Simulation summary

| Formula | Space group | Method | Result |
|---|---|---|---|
| KNpSnCl6 | P-31c | r2SCAN+U | mean Bader basin volume (K) 22.7 Å³; mean Bader basin volume (Np) 21.6 Å³; mean Bader basin volume (Sn) 22.6 Å³; mean Bader basin volume (Cl) 37.3 Å³ |
| CdAg2F4 | Cmmm, no. 65 | r2SCAN | electron density of states mass 0.50 m_e; effective density of conduction states at 300 K 8.8e+18 per cm³; distance to the next conduction band 4.62 eV; hole mass 1.7 m_e; hole density of states mass 6.0 m_e; effective density of valence states at 300 K 3.7e+20 per cm³ |
| Mg3Ag5 | P4/mmm | r2SCAN | reflectance (450 nm) 64 %; reflectance (550 nm) 81 %; reflectance (633 nm) 87 %; reflectance (650 nm) 88 % |
| AgCNH2S2 | I-42d, no. 122 | r2SCAN | field gradient Vzz (S) 18.6 ×10²¹ V/m²; field gradient's asymmetry (S) 0.41; quadrupole coupling size (S) 31.2 MHz; highest NQR line (S) 16.0 MHz |
| TlSbP2Se6 | P21 | r2SCAN+rVV10 | gap slope with pressure -178 meV/GPa; calculated gap slope with log volume 3.73 eV; calculated least direct gap slope with log volume 3.63 eV; hydrostatic bulk modulus 20.9 GPa |
| Ir2LaGe2 | P4/nmm, no. 129 | r2SCAN | elastic constant (C11) 229 GPa; elastic constant (C12) 130 GPa; elastic constant (C13) 124 GPa; elastic constant (C33) 245 GPa; elastic constant (C44) 67.5 GPa; elastic constant (C66) 46.4 GPa |
| Ga4AuPd | P4/mmm, no. 123 | r2SCAN | states at the Fermi level 0.35 per eV per atom |
| Bi2AuAgRb4 | C2/m, no. 12 | r2SCAN+rVV10 | electrons per atom (filled shells, Bi 6s) 1.8; band centre from the valence band top (filled shells, Bi 6s) -9.84 eV; electrons per atom (filled shells, Bi 6p) 4.4; band centre from the valence band top (filled shells, Bi 6p) -0.99 eV |
| La2SrP | R-3m, no. 166 | r2SCAN+rVV10 | colour CIELAB (L*) 62; colour CIELAB (a*) 10; colour CIELAB (b*) 15; colour CIELAB (C*) 18 |
| ZnPdRhHf | I-4m2, no. 119 | r2SCAN | elastic constant (C11) 233 GPa; elastic constant (C12) 155 GPa; elastic constant (C13) 156 GPa; elastic constant (C33) 253 GPa; elastic constant (C44) 89.3 GPa; elastic constant (C66) 117 GPa |
| K3Al4P2O8F9 | P2_1/m, no. 11 | r2SCAN | mean Bader charge (K) 0.91 e; mean Bader charge (Al) 2.64 e; mean Bader charge (P) 3.91 e; mean Bader charge (O) -1.63 e; mean Bader charge (F) -0.90 e |
| Ni6FeTi | P4/mmm, no. 123 | r2SCAN | mean Bader charge (Ti) 1.45 e; mean Bader charge (Fe) 0.57 e; mean Bader charge (Ni) -0.34 e |
| Rh2LaGe | Cmcm, no. 63 | r2SCAN | volume 19.6 Å³ per atom |
| Mg14HfAl | Amm2 | r2SCAN | permittivity at 633 nm (ε1) -25; permittivity at 633 nm (ε2) 19 |
| Sc4AuN3 | P6_3/mmc, no. 194 | r2SCAN | reflectance (450 nm) 19 %; reflectance (550 nm) 23 %; reflectance (633 nm) 37 %; reflectance (650 nm) 39 % |
| BiTlRb2 | P2_1/m, no. 11 | r2SCAN+rVV10 | electrons per atom (filled shells, Rb 4p) 6.0; band centre from the valence band top (filled shells, Rb 4p) -12.23 eV; electrons per atom (filled shells, Tl 6s) 1.7; band centre from the valence band top (filled shells, Tl 6s) -5.93 eV; electrons per atom (filled shells, Tl 6p) 1.8; electrons per atom (filled shells, Bi 6s) 1.7 |